Simulation summary

With r2SCAN+rVV10, we obtain for glassy arsenic-tellurium-sulfur (5 at.% As, 55 at.% Te and 40 at.% S) (remark: a learned potential made the glass) a mass density (ρ) of 4.585 g/cc, a Young's modulus of 16.9 GPa, a mean coordination number of 2.19, a mean bond distance of 2.544 Å and a formation energy relative to the pure elements of 0.111 eV/atom.
Calculations on amorphous Ge21Te79 with r2SCAN+rVV10 (remark: a learned potential made the glass) yield a mass density (ρ) of 5.487 g/cc, a Young's modulus of 20.0 GPa, a mean coordination number of 2.56, a mean bond distance of 2.719 Å and a formation energy relative to the pure elements of 0.0829 eV/atom.
With r2SCAN+rVV10, we obtain for glassy germanium-tellurium-sulfur (47 at.% Ge, 17 at.% Te and 36 at.% S) (remark: a learned potential made the glass) a mass density (ρ) of 4.261 g/cc, a Young's modulus of 30.0 GPa, a mean coordination number of 2.94, a mean bond distance of 2.462 Å and a formation energy relative to the pure elements of -0.105 eV/atom.
Calculations on amorphous Ta50Bi40Ti10 oxide with r2SCAN+rVV10 (remark: a learned potential made the glass) yield a mass density (ρ) of 8.035 g/cc, a Young's modulus of 77.7 GPa, an average coordination number of the cations of 5.80, a mean bond distance of 2.125 Å and a formation energy relative to the pure elements of -2.52 eV/atom.
Calculations on melt-quenched amorphous iron-cobalt-boron-phosphorus (75 at.% Fe, 13 at.% Co, 7 at.% B and 5 at.% P) with r2SCAN (remark: a learned potential made the glass) yield a mass density (ρ) of 7.534 g/cc, a mean coordination number of 12.4, a mean bond distance of 2.536 Å and a formation energy relative to the pure elements of 0.0261 eV/atom.
Calculations on glassy Si₃₃.₁Y₂.₂Al₁.₉O₄₄N₁₈.₉ with r2SCAN+rVV10 (remark: a learned potential made the glass) yield a mass density (ρ) of 2.736 g/cc, a Young's modulus of 112 GPa, an average coordination number of the cations of 4.10, a mean bond distance of 1.732 Å and a formation energy relative to the pure elements of -2.35 eV/atom.
Calculations on amorphous Hf71Lu18Zr11 oxide with r2SCAN+rVV10 (remark: a learned potential made the glass) yield a mass density (ρ) of 8.925 g/cc, a Young's modulus of 148 GPa, an average coordination number of the cations of 6.42, a mean bond distance of 2.134 Å and a formation energy relative to the pure elements of -3.73 eV/atom.
Calculations on melt-quenched amorphous iron-cobalt-boron (45 at.% Fe, 25 at.% Co and 30 at.% B) with r2SCAN (remark: a learned potential made the glass) yield a mass density (ρ) of 7.460 g/cc, a mean coordination number of 11.8, a mean bond distance of 2.387 Å and a formation energy relative to the pure elements of -0.0307 eV/atom.